Task: estimate the SevenNet-l3i5+D3(BJ) (machine-learned potential) result for rhombohedral Na₂BiNbO₆ (R3, No. 146).
Answer: elastic modulus C44 50.70 GPa, Poisson's ratio from the Hill-averaged bulk and shear moduli 0.309, longitudinal sound speed in the polycrystalline material 5.839 km s⁻¹, polycrystalline transverse sound velocity 3.067 km s⁻¹ and Debye temperature derived from elastic moduli 437.9 K

Q: What does EAM (force field) give for monoclinic NiAl₅ (C2/m, No. 12) (uniaxial strain ε = -1.5% along [100])?
A: The average volume per atom is 14.7 Å³/atom.

Task: estimate the PBE result for hexagonal AuInO₂ (P6₃/mmc, No. 194).
Answer: average volume per atom 15.6 Å³/atom

Q: What does PBE give for orthorhombic Mg₃ZnO₄ (Imm2, No. 44)?
A: The hole conductivity effective mass (directional harmonic mean) is 1.975 m_0.

Q: What does CHGNet 0.3.0 (machine-learned potential) give for Ta2NbSi6 (C222) (-0.5% biaxial strain in the (001) plane)?
A: The average volume per atom is 14.7 Å³/atom.

Q: What does SCAN give for NbP (P-6m2)?
A: The density of states N(E) averaged over approximately E_F ± 0.2 eV is 0.205 states/eV per atom.

Task: estimate the PBEsol result for tetragonal LaIrIn₅ (P4/mmm, No. 123).
Answer: density of states N(E) averaged over approximately E_F ± 0.2 eV 0.329 states/eV per atom

Task: estimate the SevenNet-0+D3(BJ) (machine-learned potential) result for orthorhombic La₂ScTaO₇ (Cmmm, No. 65).
Answer: average volume per atom 14.2 Å³/atom